Simulation summary

[r²SCAN molecular dynamics] initially bare Ru(0001), then modified (added Cl: 1.3 per nm²), recoil ejection of Cl from the surface, kick along the outward normal to the Cl atom, which has 3 Cl-Ru bonds to the surface and is outermost, 0.76 nm² cell at 0 K, one trajectory after a recoil of 4.048 eV: restoring force on Cl at 12.99 fs = 2.03 eV/Å, restoring force on Cl at 24.35 fs = 1.91 eV/Å, restoring force on Cl at 40.87 fs = 1.41 eV/Å, restoring force on Cl at 62 fs = 0.89 eV/Å, restoring force on Cl at 83.69 fs = 0.43 eV/Å
[r²SCAN molecular dynamics] surface obtained by adding 4.6 Cl atoms per nm² to bare Cu(111), recoil ejection of Cl from the surface, kick along the outward normal to the Cl atom, which has 3 Cl-Cu bonds to the surface and is outermost, 0.66 nm² cell at 0 K, one trajectory after a recoil of 3.74 eV: restoring force on Cl at 13.36 fs = 1.84 eV/Å, restoring force on Cl at 25.07 fs = 1.74 eV/Å, restoring force on Cl at 42.01 fs = 1.33 eV/Å, restoring force on Cl at 63.47 fs = 0.73 eV/Å, restoring force on Cl at 85.17 fs = 0.38 eV/Å
[r²SCAN molecular dynamics] p(2×2)-reconstructed Si(100) slab (initially adsorbate-free, tilted dimers) with Cl added at a surface density of 1.7 nm⁻², recoil ejection of Cl from the surface, kick along the outward normal to the Cl atom, which has 1 Cl-Si bond to the surface and is outermost, 1.18 nm² cell at 0 K, one trajectory after a recoil of 5.063 eV: restoring force on Cl at 10.15 fs = 2.61 eV/Å, restoring force on Cl at 22.47 fs = 2.31 eV/Å, restoring force on Cl at 37.7 fs = 1.78 eV/Å, restoring force on Cl at 57.33 fs = 0.96 eV/Å, restoring force on Cl at 80.94 fs = 0.46 eV/Å